{"compound": "CaNbRh", "space_group": "P4/nmm, tetragonal", "method": "r2SCAN+rVV10", "states at the Fermi level [per eV per atom]": 0.53}
{"compound": "Sr₂NiRh", "space_group": "R3m, rhombohedral", "method": "r2SCAN+rVV10", "resistivity times mean free path along worst axis [×10⁻¹⁶ Ω m²]": 61.4}
{"compound": "CoFeAlO₄", "space_group": "P4₁, tetragonal", "method": "HSE", "calculated least direct gap [eV]": 2.92}
{"compound": "BeCr₂S₄", "space_group": "Fd3̄m, cubic", "method": "r²SCAN", "calculated band gap [eV]": 1.55}
{"compound": "BaNd₂NiO₅", "space_group": "Immm, orthorhombic", "method": "HSE", "remark": "4f levels left out", "calculated band gap [eV]": 3.53}
{"compound": "Cu₃Mg(OH)₆Cl₂", "space_group": "P3̄m1, trigonal", "method": "HSE", "sizes of the largest moments within atomic spheres (Cu) [μB]": 0.76}
{"compound": "Sr3Ag9Al2", "space_group": "Immm", "method": "r²SCAN", "plasma frequency [eV]": 4.18, "rms Fermi velocity [×10⁵ m/s]": 6.24, "resistivity times mean free path [×10⁻¹⁶ Ω m²]": 18.8, "lowest plasma frequency [eV]": 3.48, "highest plasma frequency [eV]": 5.20, "resistivity times mean free path along best axis [×10⁻¹⁶ Ω m²]": 12.6}
{"compound": "Pt₃Zn₂Ga", "space_group": "P3̄m1, trigonal", "method": "r²SCAN", "unscreened plasma energy of free electrons [eV]": 7.60, "least unscreened plasma energy over polarisations [eV]": 7.38, "lowest plasmon [eV]": 19.61, "plasmonic quality −ε1/ε2 at 633 nm": 0.81, "sunlight absorbed by an opaque piece [%]": 31, "daylight through a 10 nm film [%]": 45}
{"compound": "CaNp(PO₄)₂", "space_group": "C2, monoclinic", "method": "r2SCAN+U", "electrons per atom (filled shells, O 2p)": 5.0, "band centre from the valence band top (filled shells, O 2p) [eV]": -3.00}
{"compound": "Sc2ZnSi2", "space_group": "P4/mbm", "method": "r²SCAN", "electrons per atom (filled shells, Sc 3d)": 2.1, "band centre from the Fermi level (filled shells, Sc 3d) [eV]": -2.09, "electrons per atom (filled shells, Zn 3d)": 9.9, "band centre from the Fermi level (filled shells, Zn 3d) [eV]": -7.68, "electrons per atom (filled shells, Si 3p)": 3.3, "band centre from the Fermi level (filled shells, Si 3p) [eV]": -3.44}
{"compound": "La₃Ag₁₁", "space_group": "Immm, orthorhombic", "method": "r²SCAN", "volume [Å³/atom]": 22.1}
{"compound": "NaZn(CO₃)(OH)", "space_group": "Pc, monoclinic", "method": "r²SCAN", "elastic constant (C44) [GPa]": 26.6, "elastic constant (C55) [GPa]": 12.2, "elastic constant (C66) [GPa]": 17.8, "elastic constant (C15) [GPa]": -1.2, "elastic constant (C25) [GPa]": 0.8, "elastic constant (C35) [GPa]": -0.8}